{"compound": "SbSO", "space_group": "I4/mmm", "system": "fixed SbSeO cell", "method": "r2SCAN meta-GGA", "calculated band gap Eg [eV]": 0.42}
{"compound": "C2Cl3N", "space_group": "P21/c", "system": "at 1.5 GPa", "method": "r2SCAN+D3(BJ)", "calculated band gap Eg [eV]": 4.57}
{"compound": "Sc6Zn6SnPb2", "space_group": "C2/m", "system": "at 3 GPa", "method": "DFT-LDA", "calculated band gap Eg [eV]": 0.00}
{"compound": "SiO2", "space_group": "Cc", "system": "applied [010]–[001] shear of +1.5%", "method": "r2SCAN meta-GGA", "calculated band gap Eg [eV]": 6.33, "measured": "unstrained SiO2 (phase not stated): band gap 9.0 eV (300 K)"}
{"compound": "BaCa3S4", "space_group": "Cmmm", "system": "Imma ordered phase", "method": "B1WC", "calculated band gap Eg [eV]": 3.16}
{"compound": "NbSi", "space_group": "Cmmm", "method": "LAK", "calculated band gap Eg [eV]": 0.00}
{"compound": "GdAgSe2", "space_group": "I41md", "method": "HSE06 hybrid DFT", "calculated band gap Eg [eV]": 1.46}
{"compound": "orthorhombic Cu2ZnGeS4", "system": "ε_[010] = -0.8%, uniaxial", "method": "DFT (PBEsol)", "calculated band gap Eg [eV]": 0.51, "measured": "unstrained Cu2ZnGeS4 (orthorhombic, Pmn21): band gap 2.04 eV"}
{"compound": "Pb2FeMoO6", "space_group": "Fm-3m", "method": "WC", "calculated band gap Eg [eV]": 0.00}
{"compound": "SmCo2P2", "space_group": "I4/mmm", "system": "+0.8% uniaxial strain along [001]", "method": "BEEF-vdW", "calculated band gap Eg [eV]": 0.00}
{"compound": "HfSSe", "space_group": "P63mc", "method": "r2SCAN+rVV10", "calculated band gap Eg [eV]": 1.09}
{"compound": "C5FeSe5", "space_group": "C2/c", "method": "HSE06 hybrid DFT", "calculated band gap Eg [eV]": 2.24}
{"compound": "B5N4Sb", "space_group": "Imm2", "method": "r2SCAN meta-GGA", "calculated band gap Eg [eV]": 0.00}
{"compound": "C2N2S2Se", "space_group": "Pnma", "system": "at 1.5 GPa", "method": "HSE06+D3(BJ)", "calculated band gap Eg [eV]": 3.14}
{"compound": "Zr4FeN2", "space_group": "Cmcm", "system": "spin-restricted", "method": "HSE06 hybrid DFT", "calculated band gap Eg [eV]": 0.00}
{"compound": "Ni4Sn", "space_group": "R-3m", "method": "DFT (PBEsol)", "calculated band gap Eg [eV]": 0.00}
{"compound": "Tl2NiCl5", "space_group": "I4mm", "method": "PBEsol+DMFT", "calculated band gap Eg [eV]": 0.39}
{"compound": "VCo4Al3", "space_group": "P4/mmm", "method": "HSE06 hybrid DFT", "calculated band gap Eg [eV]": 0.00}
{"compound": "BaCa3O4", "space_group": "Cmmm", "system": "at 1.5 GPa", "method": "HSE06 hybrid DFT", "calculated band gap Eg [eV]": 4.31}
{"compound": "Ba2Ag2Zn4GaPb", "space_group": "C2", "system": "ε_[010] = -0.8%, uniaxial", "method": "DFT (PBEsol)", "calculated band gap Eg [eV]": 0.00}
{"compound": "cubic perovskite KZnF3", "system": "under biaxial strain of +1.2% in the (110) plane", "method": "r2SCAN meta-GGA", "calculated band gap Eg [eV]": 4.79}
{"compound": "Mg5Hf3", "space_group": "I4/mmm", "method": "LAK", "calculated band gap Eg [eV]": 0.00}
{"compound": "HgIn4P4Te", "space_group": "R3m", "method": "r2SCAN meta-GGA", "remark": "doubtful: the gap is so narrow that the bands may be crossed or inverted", "calculated band gap Eg [eV]": 0.02}
{"compound": "C4H20Cl6Ir2O6", "space_group": "P-1", "system": "under biaxial strain of +1.6% in the (001) plane", "method": "rVV10", "calculated band gap Eg [eV]": 1.89}